[PBEsol] Ag2In2Sn(100) surface (P4/mbm), t_film = 16.4 Å (remark: doubtful: the cells may differ in a second way, such as a distortion that only some of them made, so their differences needn't come from the stated change): surface energy γ = 0.62 J/m²
[r2SCAN] Pb2CdSSe2(010) surface (Imm2), t_film = 8.9 Å: surface energy γ = 0.27 J/m²
[MACE-MPA-0 (machine-learned potential)] RuIr2NiAl4(110) surface (P4mm), t_film = 8.4 Å: surface energy γ = 1.97 J/m²
[PBEsol] Co2BiO6(11-20) surface (P-31m), t_film = 9.7 Å: surface energy γ = 1.23 J/m²
[HSE06] Ti5Co6Cu(001) surface (Immm), t_film = 12.1 Å (remark: doubtful: it includes the strain energy of another functional's geometry): surface energy γ = 2.48 J/m²
[PBEsol] alpha-niobium hemicarbide(010) surface (Pnma), t_film = 6.1 Å: surface energy γ = 3.39 J/m²
[r2SCAN] MgScZnIn (F-43m), (110) surface, 12.0 Å film: surface energy γ = 0.92 J/m²
[MACE-MPA-0 (machine-learned potential)] Mg2Zn2Se3Te(010) surface (Cm), t_film = 4.2 Å: surface energy γ = 0.27 J/m²
[r2SCAN] Ni4AgAl5 (P4/mmm), (101) surface, 11.3 Å film: surface energy γ = 2.11 J/m²
[r2SCAN+SOC] Zr3Ti2Ag(110) surface (P4/mmm), t_film = 10.8 Å: surface energy γ = 1.66 J/m²
[PBEsol] Sc2Zr2O7(010) surface (C2/m), t_film = 8.9 Å: surface energy γ = 1.03 J/m²
[LDA] Ga4AlP3As2 (R3m), (11-20) surface, 7.8 Å film (remark: doubtful: it includes the strain energy of another functional's geometry): surface energy γ = 0.90 J/m²